Calculated properties

Within BLYP, the (10-10) hexagonal La<sub>3</sub>RuIn surface (space group P6<sub>3</sub>/mmc, #194) (6.5 Å film) (remark: doubtful: it includes the strain energy of another functional's geometry) is found to have an E<sub>surf</sub> of 0.5 J m-2.
the (010) monoclinic ZnBi<sub>2</sub>F<sub>8</sub> surface (space group C2/m, #12) (3.7 Å film) was studied in WC (remark: doubtful: it includes the strain energy of another functional's geometry), where its E<sub>surf</sub> equals 0.5 J m-2.
Within PET-OMAD-S (machine-learned potential), the (10-10) hexagonal Ca<sub>3</sub>Pd<sub>2</sub>Ga<sub>3</sub>Ge surface (space group P-62m, #189) (18.8 Å film) is found to have an E<sub>surf</sub> of 0.9 J m-2.
Within HSE06, the (001) face of CeRu₄Sn₆ (space group #121) (14.6 Å slab) (remark: doubtful: it includes the strain energy of another functional's geometry) is found to have an E<sub>surf</sub> of 1.6 J m-2.
the (010) orthorhombic TaW<sub>3</sub>Mo<sub>4</sub> surface (space group Immm, #71) (8.9 Å film) was studied in PBEsol, where its E<sub>surf</sub> equals 3.3 J m-2.
Within r2SCAN, the (110) cubic MnRuCoGa surface (space group F-43m, #216) (8.2 Å film) is found to have an E<sub>surf</sub> of 2.0 J m-2.
Within PBEsol, the (010) orthorhombic Co<sub>3</sub>Si surface (space group Cmcm, #63) (11.0 Å film) is found to have an E<sub>surf</sub> of 3.0 J m-2.
Within LDA, the (11-20) trigonal U<sub>2</sub>PN<sub>2</sub> surface (space group P-3m1, #164) (3.7 Å film) (remark: doubtful: it includes the strain energy of another functional's geometry) is found to have an E<sub>surf</sub> of 1.9 J m-2.
Within HSE06, the (100) monoclinic WMo<sub>10</sub> surface (space group C2/m, #12) (9.5 Å film) (remark: doubtful: it includes the strain energy of another functional's geometry) is found to have an E<sub>surf</sub> of 3.5 J m-2.
The (110) surface of ScHfRhCo (space group F-43m) (4.5 Å film) was studied in MACE-MPA-0 (machine-learned potential), where its E<sub>surf</sub> equals 1.5 J m-2.
Within GAM, the (100) orthorhombic Sc<sub>2</sub>S<sub>2</sub>Se surface (space group Immm, #71) (7.4 Å film) (remark: doubtful: it includes the strain energy of another functional's geometry) is found to have an E<sub>surf</sub> of 0.7 J m-2.
Within vdW-DF-C09, the (010) surface of SrAgAl2Si (space group Imm2) (6.6 Å film) (remark: doubtful: it includes the strain energy of another functional's geometry) is found to have an E<sub>surf</sub> of 1.2 J m-2.